Ga2Cu3Au3 (space group Pmmm, no. 47)
functional: HSE06
remark: doubtful: it relaxed to a cell whose proportions differ from the given one's by over 8%; without LO-TO splitting
highest phonon wavenumber at q = 0 (without LO–TO splitting): 177 cm⁻¹

RuCaSi3 (space group Cmmm, no. 65)
functional: PBEsol
remark: without LO-TO splitting
highest phonon wavenumber at q = 0 (without LO–TO splitting): 472 cm⁻¹

SnLa2N2Se2 (space group I4/mmm, no. 139)
functional: PBEsol
remark: without LO-TO splitting
highest phonon wavenumber at q = 0 (without LO–TO splitting): 672 cm⁻¹

FeMnNbSc (space group F-43m, no. 216)
functional: PBEsol
remark: without LO-TO splitting
highest phonon wavenumber at q = 0 (without LO–TO splitting): 295 cm⁻¹

BaSe2Te (space group P-42_1m, no. 113)
functional: MACE-MPA-0 (machine-learned potential)
remark: without LO-TO splitting
highest phonon wavenumber at q = 0 (without LO–TO splitting): 194 cm⁻¹

SiCl2F3I (space group Cmce, no. 64), at 1 GPa
functional: HSE06+D3(BJ)
remark: without LO-TO splitting
highest phonon wavenumber at q = 0 (without LO–TO splitting): 1035 cm⁻¹

NbLu3O7 (space group Pnma, no. 62)
functional: HSEsol
remark: without LO-TO splitting
highest phonon wavenumber at q = 0 (without LO–TO splitting): 946 cm⁻¹

AuMgBa6 (space group I4/mmm, no. 139)
functional: PBEsol
remark: without LO-TO splitting
highest phonon wavenumber at q = 0 (without LO–TO splitting): 179 cm⁻¹

TiHf2O (space group Cc, no. 9)
functional: PBEsol
remark: without LO-TO splitting
highest phonon wavenumber at q = 0 (without LO–TO splitting): 485 cm⁻¹

Ga3ZnIr4Ca2 (space group P-4m2, no. 115)
functional: PET-OMAD-S (machine-learned potential)
remark: without LO-TO splitting
highest phonon wavenumber at q = 0 (without LO–TO splitting): 267 cm⁻¹

MnCo2Fe9 (space group P4/mmm, no. 123)
functional: PBEsol
remark: without LO-TO splitting
highest phonon wavenumber at q = 0 (without LO–TO splitting): 334 cm⁻¹

C3H6Cl6Si3 (space group P-1, no. 2)
functional: HSE06+D3(BJ)
remark: without LO-TO splitting
highest phonon wavenumber at q = 0 (without LO–TO splitting): 3135 cm⁻¹